Simulation summary

At the r²SCAN level, triclinic MgAl<sub>2</sub>(AsO<sub>4</sub>)<sub>2</sub>(OH)<sub>2</sub>·8H<sub>2</sub>O (P-1, triclinic) shows an energy separation between the two highest valence bands of 0.15 eV.

At the r²SCAN level, GeAs2O4 (P21/c) shows an energy separation between the two highest valence bands of 0.00 eV.

At the r²SCAN level, monoclinic TlCdO(AsO<sub>4</sub>) (C2/c, monoclinic) shows an energy separation between the two highest valence bands of 0.27 eV.

At the r²SCAN+rVV10 level, BaGaAs (Cm) shows an energy separation between the two highest valence bands of 0.56 eV.

At the r²SCAN level, monoclinic AgZnPO<sub>4</sub> (P2<sub>1</sub>/c, monoclinic) shows an energy separation between the two highest valence bands of 0.00 eV.

According to r²SCAN, 2H-CuInO<sub>2</sub> (P6<sub>3</sub>/mmc, hexagonal) has an energy separation between the two highest valence bands of 0.00 eV.

At the r²SCAN level, orthorhombic SrLu<sub>2</sub>S<sub>4</sub> (Pnma, orthorhombic) shows an energy separation between the two highest valence bands of 0.07 eV.

According to r²SCAN+rVV10, triclinic C<sub>15</sub>H<sub>26</sub>Br<sub>2</sub>N<sub>2</sub>Zn (P1, triclinic) has an energy separation between the two highest valence bands of 0.29 eV.

At the r²SCAN+rVV10 level, C20H14N2O8 (P-1) shows an energy separation between the two highest valence bands of 0.24 eV.

At the r²SCAN level, KB3N2H12 (Cmcm) shows an energy separation between the two highest valence bands of 0.00 eV.

At the r²SCAN+rVV10 level, triclinic C<sub>12</sub>H<sub>19</sub>BiCl<sub>2</sub>N<sub>2</sub> (P-1, triclinic) shows an energy separation between the two highest valence bands of 0.02 eV.

According to r²SCAN, monoclinic Rb<sub>4</sub>MoF<sub>10</sub> (Cm, monoclinic) has an energy separation between the two highest valence bands of 0.10 eV.

According to r²SCAN+rVV10, rhombohedral K<sub>4</sub>CaBr<sub>6</sub> (R-3c, rhombohedral) has an energy separation between the two highest valence bands of 0.00 eV.

At the r²SCAN level, MgCd3O4 (P-43m) shows an energy separation between the two highest valence bands of 0.00 eV.

According to r²SCAN+rVV10, orthorhombic Rb<sub>2</sub>CuVS<sub>4</sub> (Fddd, orthorhombic) has an energy separation between the two highest valence bands of 0.00 eV.

According to r²SCAN, monoclinic PbSeO<sub>4</sub> has an energy separation between the two highest valence bands of 0.01 eV.

According to r²SCAN, CaMg5S6 (C2/m) has an energy separation between the two highest valence bands of 0.00 eV.

At the r²SCAN level, Ga4B6O15 (R3) shows an energy separation between the two highest valence bands of 0.28 eV.

According to r²SCAN+rVV10, Ca2PbCdCl8 (P2/m) has an energy separation between the two highest valence bands of 0.69 eV.

At the r²SCAN+rVV10 level, rhombohedral Sb<sub>2</sub>Se<sub>2</sub>S (R3m, rhombohedral) shows an energy separation between the two highest valence bands of 0.94 eV.

According to r²SCAN+rVV10, monoclinic C<sub>5</sub>H<sub>5</sub>N<sub>3</sub>OS (P2<sub>1</sub>/c, monoclinic) has an energy separation between the two highest valence bands of 0.00 eV.

According to r²SCAN+rVV10, monoclinic C<sub>9</sub>H<sub>13</sub>NOS<sub>2</sub> (P2<sub>1</sub>/m, monoclinic) has an energy separation between the two highest valence bands of 0.00 eV.

At the r²SCAN level, triclinic Na<sub>2</sub>ZrGe<sub>2</sub>O<sub>7</sub> (P-1, triclinic) shows an energy separation between the two highest valence bands of 0.05 eV.

At the r²SCAN+rVV10 level, KPdHCl6 (P-1) shows an energy separation between the two highest valence bands of 0.15 eV.